At the DD-PBE0 on HSE06 geometries level, a substitutional Ti impurity at the Hf site adjacent to a substitutional F impurity at the O site in ordered Hf0.5Zr0.5O2 (#7) (polar orthorhombic phase, Hf and Zr in alternate (001) planes, charge -1, spin 1, on the O site with 2 Hf and 1 Zr at a mean 2.11 Å, about C1 symmetry) shows a summed spin population Σρ(F) of 0.03 electrons, a summed spin population Σρ(Hf) of 0.03 electrons, a summed spin population Σρ(O) of 0.23 electrons, a summed spin population Σρ(Ti) of 1.62 electrons and a summed spin population Σρ(Zr) of 0.09 electrons.